1. reactant complex (RC) of the protolysis MoOCl4(g) + HCOOH(g) → MoO(HCOO)Cl3(g) + HCl(g), singlet: r2SCAN-D4//ωB97X-D3(BJ) (remark: not checked against measurements) ΔH(298 K) relative to separated reactants -61.6 kJ mol⁻¹